{"formula": "CaAuZn2Al4", "sg": "P4/mmm", "xc": "r2SCAN", "magnetic moment per atom [μB per atom]": 0.00}
{"formula": "Fe2Co3RhSi2", "sg": "P-4m2, #115", "xc": "r²SCAN+rVV10", "magnetic moment per atom [μB per atom]": 1.47}
{"formula": "L12 TiCo3", "sg": "Pm-3m, #221", "xc": "PBEsol", "remark": "the magnetic order is undecided", "magnetic moment per atom [μB per atom]": 0.16}
{"formula": "Fe2OCl4", "sg": "C2/m", "xc": "r2SCAN", "magnetic moment per atom [μB per atom]": 0.00}
{"formula": "Y2ScC4S", "sg": "Imm2, #44", "xc": "r2SCAN", "magnetic moment per atom [μB per atom]": 0.00}
{"formula": "ordered Ta0.5Nb0.5Se2", "sg": "P-6m2, #187", "xc": "r²SCAN+rVV10", "magnetic moment per atom [μB per atom]": 0.28}
{"formula": "EuNbO4", "sg": "P2/c", "xc": "r2SCAN", "remark": "the magnetic order is undecided", "magnetic moment per atom [μB per atom]": 0.00}
{"formula": "ThPtGa", "sg": "P-62m, #189", "xc": "r2SCAN", "magnetic moment per atom [μB per atom]": 0.00}
{"formula": "Ca3AlAs3", "sg": "Pnma", "xc": "r²SCAN+rVV10", "magnetic moment per atom [μB per atom]": 0.00}
{"formula": "ScZrAs4", "sg": "Pmn21, #31", "xc": "r2SCAN", "magnetic moment per atom [μB per atom]": 0.00}
{"formula": "CsFe(OH)F3", "sg": "Pnma", "xc": "r2SCAN", "magnetic moment per atom [μB per atom]": 0.00}
{"formula": "RbHgOBr", "sg": "Pmma, #51", "xc": "PBE", "magnetic moment per atom [μB per atom]": 0.00}
{"formula": "BeIn2S4", "sg": "Fd-3m, #227", "xc": "PBE", "magnetic moment per atom [μB per atom]": 0.00}
{"formula": "Cs2KPbF5", "sg": "I4mm, #107", "xc": "r2SCAN", "magnetic moment per atom [μB per atom]": 0.00}
{"formula": "Chevrel-phase KMo6S8", "xc": "r2SCAN", "magnetic moment per atom [μB per atom]": 0.09}
{"formula": "Li2Mg5Ni3O10", "sg": "P-1, #2", "xc": "r2SCAN", "magnetic moment per atom [μB per atom]": 0.00}
{"formula": "chalcopyrite zinc germanium arsenide", "sg": "I-42d, #122", "xc": "r²SCAN+rVV10", "magnetic moment per atom [μB per atom]": 0.00}
{"formula": "Fe2O2BrF", "sg": "P21/m, #11", "xc": "r²SCAN+rVV10", "magnetic moment per atom [μB per atom]": 0.00}
{"formula": "BaLu2F8", "sg": "I-4m2", "xc": "PBE", "magnetic moment per atom [μB per atom]": 0.00}
{"formula": "CaBrCl", "sg": "P21/c", "xc": "PBE", "magnetic moment per atom [μB per atom]": 0.00}
{"formula": "LiAg2TaO4", "sg": "C2/c", "xc": "PBE", "magnetic moment per atom [μB per atom]": 0.00}
{"formula": "rock-salt lanthanum nitride", "xc": "r2SCAN", "magnetic moment per atom [μB per atom]": 0.00}
{"formula": "RbLaTi2O6", "sg": "Pmm2, #25", "xc": "r2SCAN", "magnetic moment per atom [μB per atom]": 0.00}
{"formula": "Cs2BiO2I", "sg": "C2/m", "xc": "r²SCANh", "magnetic moment per atom [μB per atom]": 0.00}
{"formula": "ordered Sr0.5Ca0.5PdGe", "sg": "P21, #4", "xc": "r2SCAN", "magnetic moment per atom [μB per atom]": 0.00}
{"formula": "CaEu4Br4F6", "sg": "I4mm", "xc": "r2SCAN", "remark": "the magnetic order is undecided", "magnetic moment per atom [μB per atom]": 1.87}
{"formula": "Sr8Fe2As2Se7", "sg": "C2/m", "xc": "r²SCAN+rVV10", "magnetic moment per atom [μB per atom]": 0.00}
{"formula": "ordered Cs0.25K0.5Li0.25Se", "sg": "Ccce, #68", "xc": "r2SCAN", "magnetic moment per atom [μB per atom]": 0.00}
{"formula": "Sc3FeC4", "sg": "Immm, #71", "xc": "PBE", "magnetic moment per atom [μB per atom]": 0.00}
{"formula": "Cs2NaGaF6", "sg": "Fm-3m, #225", "xc": "r2SCAN", "magnetic moment per atom [μB per atom]": 0.00}
{"formula": "ThMn2B2", "sg": "Fddd", "xc": "r2SCAN", "magnetic moment per atom [μB per atom]": 0.00}
{"formula": "Na4Mn2P2O", "sg": "I4mm, #107", "xc": "r2SCAN", "magnetic moment per atom [μB per atom]": 0.00}